1. V_O with 2 N substituting for 2 adjacent O, near the amorphous HfO<sub>2</sub>/amorphous InGaZn<sub>4</sub>O<sub>7</sub> interface, 0.2 Å into the amorphous HfO2 from interface 1: HSE06 (remark: one site in one model; one charge is only metastable; the glass itself may hold the carrier; the defect moves or rebonds away from this site; this method missed its lab check) E<sub>t</sub> − E<sub>v</sub> (+4/+3), a-InGaZn<sub>4</sub>O<sub>7</sub> 2.52 eV, E<sub>t</sub> − E<sub>v</sub> (+3/+2), a-InGaZn<sub>4</sub>O<sub>7</sub> 2.53 eV, E<sub>t</sub> − E<sub>v</sub> (+1/0), a-InGaZn<sub>4</sub>O<sub>7</sub> 2.50 eV
2. an O vacancy near the interface of amorphous Al2O3 on amorphous InGaZn4O7, 0.7 Å into the amorphous Al2O3 from interface 1, at a site bonded to 2 Al + 1 Zn: r2SCAN (remark: one site in one model; one charge is only metastable; includes a wider rearrangement of the stack; the same calculation in HSE06 missed its lab check) E<sub>t</sub> − E<sub>v</sub> (+1/0), a-InGaZn<sub>4</sub>O<sub>7</sub> 1.56 eV